Calculations on a S atom occupying an O lattice site (2-fold site) in In$_2$Ti$_2$O$_7$ in C2/m (1/21 substitution) with HSE06 yield a theoretical widest gap near the Fermi level of 3.696 eV and a theoretical gap between filled and empty levels of 3.696 eV. Calculations on a vanadium atom occupying a Pt lattice site (next to 3 Se and 3 Te) in a sheet of Pt$_3$Se$_4$Te$_2$ (1/9 substitution) with TM (remark: doubtful) yield a theoretical widest gap near the Fermi level of 0.258 eV.